Calculated properties

bixbyite In2O3 [Ia-3], Mo on In's site, charge +2, spin 1/2, on the In site with 6 O at a mean 2.19 Å, about C2 symmetry
functional: DD-PBE0 on HSE06 geometries
net spin on all the In atoms: 0.03 electrons
net spin on all the Mo atoms: 0.81 electrons
net spin on all the O atoms: 0.16 electrons

the reaction Ru(Me-amd)2(CO)2* → Ru(Me-amd)2(CO)* + CO* on Al-terminated RuAl(100) precovered with 1.9 CH3CH(CH2)CH3 per nm², 1.61 nm² cell, Me-amd: N,N'-dimethylacetamidinate
functional: harmonic transition-state theory on r2SCAN+rVV10//rev-vdW-DF2
remark: the same calculation in rev-vdW-DF2 missed its lab check on clean surfaces' barriers; the saddle has no imaginary mode on a rigid slab; DFT didn't follow the whole path; may be too fast, as any rise to the separated fragments isn't counted
log10 of the forward rate constant in s⁻¹ (200 °C): 7.2
log10 of the forward rate constant in s⁻¹ (300 °C): 8.0
log10 of the forward rate constant in s⁻¹ (400 °C): 8.5
log10 of the reaction probability per collision from the gas (300 °C, if the layer doesn't block it): 0.0

monoclinic zirconium(IV) oxide [#14], Sc_Zr-Ti_Zr complex, charge 0, spin 1/2, about C1 symmetry, nucleus: Zr with 7 O at 2.04 to 2.26 Å, 2.18 Å from the atom with the most spin
functional: PBEsol on HSE06 geometries
remark: a lower, rearranged state exists; the isotropic part is numerically unsure by about 3 MHz; the isotropic part lacks core polarization
isotropic ⁹¹Zr hyperfine coupling a: 7.98 MHz

α-cristobalite SiO2(101) with 4.9 single silanols per nm², band of the Mo-N stretch of NH2 bonded to Mo (mixed with the motion of the slab's own bonds; one mode per cell) at the reacting site after the step O-MoOCl3* + NH3 → O-MoOCl2(NH2)* + HCl (earlier: MoOCl4 binds at O-H and loses Cl as HCl), 1.6 nm² cell
functional: r2SCAN+rVV10
remark: such values missed their lab check in r2SCAN+rVV10; the product may have lower forms; less sure, as it couples to atoms that were held
harmonic wavenumber: 722 cm-1

gas-phase oxidative addition NbHCp2 + SiH2Cl2 → NbH(SiH2Cl)Cp2Cl
functional: ωB97M-V on a saddle from the learned potential OrbMol-v2
remark: not checked against measurements; DFT didn't confirm this saddle
transition-state electronic energy relative to the separated reactants (triplet path): 135.5 kJ/mol

hydroxylated monoclinic HfO2(001), with 7.6 bridging OH per nm², then modified (added HF: 0.9 per nm²), recoil ejection of HfF from the surface, whole HfF group kicked along the outward surface normal, 6 Hf–O bonds to the surface, group's Hf atom 1.90 Å below the topmost atom, 1.06 nm² cell, 0 K
functional: DFT (r2SCAN)
remark: not checked against measurements
frozen-atom removal energy (to take neutral HfF far away with every atom frozen): 20.68 eV

a-In-Ga-O (cation ratio In:Ga = 2:1), O atom (bonded to 3 In and 1 Ga at 2.00 to 2.24 Å) (the higher in coupling of 2 such), sample 3, generated by quenching, no defect introduced
functional: r2SCAN with semicore states
remark: such values missed their lab check; a learned potential made the glass
quadrupole coupling C_Q of ¹⁷O: 2.21 MHz

t-phase (P42/nmc) HfO2 containing 6.25 at.% La on a cation basis and compensating V_O on 1.56% of the O sites, with La successively filling adjacent cation planes parallel to (001) of the polar phase, Hf30La2O63 supercell, cell shape and volume relaxed to zero stress
functional: DFT-PBEsol
remark: not checked against measurements; the tetragonal cell is distorted, and is tetragonal only on average
computed band gap (counting any defect levels): 4.16 eV